ZnEt2 adsorbed on hydroxylated α-Al2O3(0001), with 15.3 bridging OH per nm², coverage 0.73 per nm², intact | r²SCAN+rVV10 | shortest bond from adsorbate Zn to surface O: 2.16 angstrom | largest Zn-C bond length change, adsorbed minus free molecule: 0.065 angstrom
ZnEt2 adsorbed on α-cristobalite SiO2(101) with 2.4 OSiMe3 and 2.4 OH per nm², coverage 0.61 per nm², intact | r²SCAN+rVV10 (remark: distant slab atoms move, so it may depend on the cell's size; one of several forms of this termination) | shortest bond from adsorbate Zn to surface O: 2.48 angstrom | largest Zn-C bond length change, adsorbed minus free molecule: 0.016 angstrom
ZnEt2 adsorbed on hydroxylated monoclinic HfO2(001), with 7.6 bridging OH per nm², coverage 0.95 per nm², intact | r²SCAN+rVV10 | shortest bond from adsorbate Zn to surface O: 2.18 angstrom | largest Zn-C bond length change, adsorbed minus free molecule: 0.052 angstrom | largest C-H bond length change, adsorbed minus free molecule: 0.010 angstrom
ZnEt2 adsorbed on hydroxylated wurtzite ZnO(10-10), with 3.0 terminal OH, 3.0 bridging OH and 3.0 H2O per nm², coverage 0.75 per nm², intact | r²SCAN+rVV10 | shortest bond from adsorbate Zn to surface O: 2.42 angstrom | largest Zn-C bond length change, adsorbed minus free molecule: 0.026 angstrom
ZnMe2 adsorbed on amorphous InGaZnO4 with 6.9 OH per nm², coverage 0.86 per nm², intact | r²SCAN+rVV10 (remark: one small patch, and a learned potential made the glass; the surface is metastable, as it has a lower form) | shortest bond from adsorbate Zn to surface O: 2.12 angstrom | largest Zn-C bond length change, adsorbed minus free molecule: 0.055 angstrom
ZnEt2 adsorbed on hydroxylated β-Ga2O3(010), with 5.8 terminal OH and 5.8 bridging OH per nm², coverage 0.73 per nm², intact | r²SCAN+rVV10 | shortest bond from adsorbate Zn to surface O: 2.40 angstrom | largest Zn-C bond length change, adsorbed minus free molecule: 0.043 angstrom